DFT results

compound, space group, functional, result
ZrPdCuAl, P6_3mc, r2SCAN meta-GGA, "ħω_p (intraband, unscreened) 3.42 eV; lowest of the three principal unscreened plasma energies 2.54 eV; energy of the lowest plasmon mode 14.01 eV; solar absorptance of an opaque sample 49 %; T_lum (film thickness 10 nm) 24 %; width of the hyperbolic frequency range 0.00 eV"
Au2GaBi, Pmmn, r2SCAN meta-GGA, "ħω_p (intraband, unscreened) 6.04 eV; lowest of the three principal unscreened plasma energies 5.63 eV; energy of the lowest plasmon mode 11.66 eV; quasi-static Q_LSPR (−ε_1/ε_2) at 633 nm 1.1; solar absorptance of an opaque sample 24 %; T_lum (film thickness 10 nm) 21 %"
AgZn3Ga, Cmcm, r2SCAN meta-GGA, "ħω_p (intraband, unscreened) 7.14 eV; lowest of the three principal unscreened plasma energies 6.39 eV; energy of the lowest plasmon mode 11.87 eV; quasi-static Q_LSPR (−ε_1/ε_2) at 633 nm 0.45; solar absorptance of an opaque sample 24 %; T_lum (film thickness 10 nm) 10 %"
Ti3PdAl4, P4/mmm, r2SCAN meta-GGA, "ħω_p (intraband, unscreened) 3.94 eV; lowest of the three principal unscreened plasma energies 3.76 eV; energy of the lowest plasmon mode 16.85 eV; quasi-static Q_LSPR (−ε_1/ε_2) at 633 nm 0.09; solar absorptance of an opaque sample 43 %; T_lum (film thickness 10 nm) 28 %"
Y3PtGa3, C2/m, r2SCAN meta-GGA, "ħω_p (intraband, unscreened) 2.69 eV; lowest of the three principal unscreened plasma energies 1.78 eV; energy of the lowest plasmon mode 13.56 eV; quasi-static Q_LSPR (−ε_1/ε_2) at 633 nm 0.09; solar absorptance of an opaque sample 47 %; T_lum (film thickness 10 nm) 35 %"
Ta2RhPd6, C2/m, r2SCAN meta-GGA, "ħω_p (intraband, unscreened) 3.43 eV; lowest of the three principal unscreened plasma energies 2.90 eV; energy of the lowest plasmon mode 10.06 eV; solar absorptance of an opaque sample 40 %; T_lum (film thickness 10 nm) 17 %; width of the hyperbolic frequency range 0.00 eV"
CaPd3Bi2, C2/m, r2SCAN meta-GGA, "ħω_p (intraband, unscreened) 3.76 eV; lowest of the three principal unscreened plasma energies 2.67 eV; energy of the lowest plasmon mode 11.22 eV; quasi-static Q_LSPR (−ε_1/ε_2) at 633 nm 0.20; solar absorptance of an opaque sample 42 %; T_lum (film thickness 10 nm) 32 %"
YScPd2, P4/mmm, r2SCAN meta-GGA, "ħω_p (intraband, unscreened) 6.34 eV; energy of the lowest plasmon mode 11.11 eV; quasi-static Q_LSPR (−ε_1/ε_2) at 633 nm 0.79; solar absorptance of an opaque sample 39 %; T_lum (film thickness 10 nm) 52 %; width of the hyperbolic frequency range 0.00 eV"
PtCu2Au, Cmmm, r2SCAN meta-GGA, "ħω_p (intraband, unscreened) 6.41 eV; lowest of the three principal unscreened plasma energies 6.28 eV; quasi-static Q_LSPR (−ε_1/ε_2) at 633 nm 0.49; solar absorptance of an opaque sample 33 %; T_lum (film thickness 10 nm) 24 %; width of the hyperbolic frequency range 0.00 eV"
ScCuGe, P6_3mc, r2SCAN meta-GGA, "ħω_p (intraband, unscreened) 1.81 eV; lowest of the three principal unscreened plasma energies 1.23 eV; energy of the lowest plasmon mode 15.74 eV; solar absorptance of an opaque sample 49 %; T_lum (film thickness 10 nm) 16 %; width of the hyperbolic frequency range 0.00 eV"
Mg2Pd2Sn, P4/mbm, r2SCAN meta-GGA, "ħω_p (intraband, unscreened) 5.66 eV; lowest of the three principal unscreened plasma energies 5.46 eV; energy of the lowest plasmon mode 11.67 eV; quasi-static Q_LSPR (−ε_1/ε_2) at 633 nm 1.2; solar absorptance of an opaque sample 25 %; T_lum (film thickness 10 nm) 28 %"
BaPd4SnP2, P4/mmm, r2SCAN meta-GGA, "ħω_p (intraband, unscreened) 4.39 eV; lowest of the three principal unscreened plasma energies 2.93 eV; energy of the lowest plasmon mode 12.38 eV; quasi-static Q_LSPR (−ε_1/ε_2) at 633 nm 0.44; solar absorptance of an opaque sample 42 %; T_lum (film thickness 10 nm) 37 %"